PW6B95-D3(BJ)//ωB97X-D3(BJ) gives TiF4 + CH3C(O)OH → Ti(CH3C(O)O)F3 + HF (protonolysis, gas phase) (remark: the same calculation in ωB97M-V missed its lab check on activation energies; the saddle lies below the separated products) an activation enthalpy at 298 K relative to the separated reactants on the singlet surface of 17.5 kJ/mol.